DFT results

Within GGA-PBE, a (10-10)-oriented film of Sc2VN3 (≈8-Å-thick layer, film plane {211} in the underlying cubic frame, outermost Sc exchanged for In) is found to have a mean distance to the nearest neighbour of 2.040 Å, a height between the outermost atoms of 8.117 Å and a distance from a replaced site to the nearest atom of the rest of the film of 2.366 Å.